Calculated properties

Task: estimate the PBEsol result for FeNiTlS2 (space group I-4m2) (remark: not the ground state).
Answer: E_form -0.41 eV atom⁻¹

Q: What does optB86b-vdW give for the (001) surface of CoNiSi2 (space group P2_1) (8.9 Å thick film)?
A: The average DOS within approximately ±0.2 eV of the Fermi level is 0.511 states/eV per atom.

Q: What does optB88-vdW give for B replacing C (BC) in HfTiCSi (space group Pmc2_1) (1 in every 8 substituted) (remark: doubtful: it includes the strain energy of another functional's geometry)?
A: The ΔE_sub is -1.24 eV.

Q: What does PBE give for YSc5N6 (space group C2/m)?
A: The a-axis length is 16.84 Å, the b-axis length is 3.240 Å, the lattice constant c is 5.617 Å, the mass per unit volume is 4.572 g/cm³, the mean distance to the closest neighbouring atom is 2.256 Å and the lattice angle β of the conventional cell is 109.5 °.

Q: What does PBE give for the (001) surface of B27 TiSi (10.0 Å thick film)?
A: The average DOS within approximately ±0.2 eV of the Fermi level is 0.873 states/eV per atom.

Task: estimate the HSE06+D3(BJ) result for a neutral Ga vacancy (4-fold site) in Ga2CS (space group P3m1) (under +2% of biaxial strain in the (0001) plane (on the ordered crystal's own axes), 36-atom cell) (remark: doubtful).
Answer: total magnetic moment per cell 3 μB

Task: estimate the PBE result for Fe2NiNO (space group I4mm).
Answer: magnetic moment per atom 1.38 μB per atom

Task: estimate the PBE+D3 result for the (110) surface of KTl2Bi (space group Fm-3m) (5.8 Å thick film).
Answer: calculated energy gap 0.00 eV